Simulation summary

Ge(111) with a monolayer of H (one on each outermost Ge atom), etch step (*Ge)SiI3 + H2O(g) → *GeH + SiI3(OH)(g) (H2O breaking the last Si-Ge back bond), computational cell spanning 1.25 nm² in the surface plane / r2SCAN+rVV10 / Si-O distance at the transition state (a bond that the reaction forms) 1.79 Å / Ge-H distance at the transition state (a bond that the reaction forms) 2.12 Å / O-H distance at the transition state (a bond that the reaction breaks) 1.03 Å / Si-Ge distance at the transition state (a bond that the reaction breaks) 3.26 Å / lower bound on the transition state's imaginary frequency 203 cm-1